{"formula": "Ir2TlSi2", "sg": "P-3m1", "xc": "PET-OMat-S (machine-learned potential)", "minimum optical phonon frequency ω_min at the Γ point (imaginary modes negative) [cm⁻¹]": -37.25}
{"formula": "Mg3Cd3Zn2S8", "sg": "C2/m", "xc": "MACE-MPA-0+D3(BJ) (machine-learned potential)", "volume per atom [Å³/atom]": 17.9}
{"formula": "δ-WN", "sg": "P-6m2", "case": "+2% (0001) biaxial strain", "xc": "r2SCAN", "remark": "doubtful: the k-mesh, or the interpolation on it, may be too coarse", "electronic density of states near the Fermi level (within about 0.2 eV) [states/eV per atom]": 0.494}
{"formula": "Y3Sc2AlN6", "sg": "P3m1", "xc": "MACE-MPA-0 (machine-learned potential)", "enthalpy of formation [eV atom⁻¹]": -1.61}
{"formula": "Fe2PtNi", "sg": "Cmmm", "case": "+3% (010) biaxial strain", "xc": "LDA", "calculated band gap [eV]": 0.00}
{"formula": "SnSi6C7", "sg": "R3m", "case": "-2% (11-20) biaxial strain", "xc": "PBE", "unit-cell parameter a [Å]": 3.125, "cell parameter along the c axis [Å]": 53.53, "mass per unit volume [g/cc]": 4.030, "mean nearest-neighbor separation [Å]": 1.878, "shortest bond length from Sn to its first coordination sphere [Å]": 2.037, "longest Sn–neighbour distance in the first coordination sphere [Å]": 2.169}
{"formula": "Ta4RuS8", "sg": "P-3m1", "case": "+1.5% biaxial strain in the (0001) plane", "xc": "PBE+D3(BJ)", "strain along the (0001) plane normal [%]": -0.673}
{"formula": "ordered InGa0.5Al0.5O3", "sg": "Cm", "case": "under biaxial strain of +3% in the (001) plane, other dimensions fixed", "xc": "MACE-MPA-0 (machine-learned potential)", "energy difference ΔE with respect to the unstrained lattice [meV atom⁻¹]": 17.10, "avg. in-plane stress (+ = tension) [GPa]": 7.116}
{"formula": "Fe6TeSe5", "sg": "R3", "case": "at 8 GPa", "xc": "r2SCAN", "largest atomic spin magnetic moment [μB]": 3.086}
{"formula": "TaRuCuCo", "sg": "Pmmm", "case": "at 7.5 GPa", "xc": "vdW-DF-cx", "volume per atom [Å³/atom]": 12.7}
{"formula": "LiFeO2", "sg": "R-3m", "xc": "HSE03", "net magnetization [μ_B/atom]": 0.25}
{"formula": "RbCdScN2", "sg": "P-4m2", "xc": "r2SCAN", "conduction-band effective mass [m_0]": 0.27}
{"formula": "CdZnO2", "sg": "P3m1", "case": "-0.5% biaxial strain in the (0001) plane", "xc": "r2SCAN", "remark": "doubtful: the gap is so narrow that the bands may be crossed or inverted", "calculated minimum direct band gap [eV]": 0.019}
{"formula": "fcc Au", "xc": "AM05", "electronic density of states near the Fermi level (within about 0.2 eV) [states/eV per atom]": 0.274, "average electron speed at the Fermi level [10⁵ m/s]": 13.79}
{"formula": "Ta2CuAl5", "sg": "P4/mmm", "xc": "PET-MAD-S 1.6 (machine-learned potential)", "remark": "without LO-TO splitting", "highest optical phonon frequency at Γ [cm⁻¹]": 365}
{"formula": "ordered TaTe1.5Se0.5", "sg": "P3m1", "xc": "PBE+D3(BJ)", "electronic density of states at the Fermi level N(EF) [states/eV per atom]": 0.845}